DFT results

| Compound | Case | Theory | Greatest force pulling the SiH back [eV/Å] | Rise of the SiH at the greatest force [Å] | Angle of its flight from the normal (as the SiH comes clear) [degrees] | Kinetic energy of its lateral motion (as the SiH comes clear) [eV] | Kinetic energy of its rotation and vibration (as the SiH comes clear) [eV] | Kinetic energy of the slab (as the SiH comes clear) [eV] |
|---|---|---|---|---|---|---|---|---|
| Si(110), with one H on each top Si atom | recoil ejection of SiH from the surface, kick along the outward normal to the group SiH as a whole, which has 3 Si-Si bonds to the surface and whose Si lies 1.22 Å below the highest atom, 1.25 nm² cell at 0 K, one trajectory after a recoil of 10.53 eV | r2SCAN molecular dynamics | 4.37 | 1.31 | 42 | 0.38 | 0.40 | 0.84 |